Calculated properties

LAK on r2SCAN geometries predicts that an O atom (bonded to 2 In and 2 Zn; 2.60 Å from the defect) at an O vacancy holding one H (charge -1; as H on metal; the missing O was bonded to 3 In and 1 Zn; nearest metals Zn at 1.6 Å, In at 2.0 Å, In at 2.3 Å, In at 2.5 Å and Ga at 3.6 Å) in glassy InGaZnO$_4$ (remark: such values missed their lab check; a learned potential made the glass; metals trap two of the electrons, and in HSE06 such forms are almost never as stable as charge +1) has a ¹⁷O NMR quadrupolar coupling parameter C_Q of -2.11 MHz.